Calculated properties

Formula & Symmetry & System & Method & Result \\
\hline
CaBi₂TiO₆ & R3 & - & PBEsol & optical absorption threshold at 10 per micron 2.965 eV; reflectance at 589 nm 23.27 %; n(589 nm) 2.864; extinction coefficient κ (λ = 589 nm) 0.000; n(193 nm) 1.933; extinction coefficient κ (λ = 193 nm) 1.964 \\
B₂AsP & P4̄m2 & - & mBJ & electron effective mass m* 0.36 m0 \\
CrZrNbN3 & I4mm & - & SevenNet-0 (machine-learned potential) & frequency of the lowest Γ-point optical mode (negative values denote imaginary frequencies) 72.70 cm-1 \\
MgAl & C2/m & constrained to the MgGa lattice & PBEsol & electronic density of states near the Fermi level (within about 0.2 eV) 0.443 states/eV per atom \\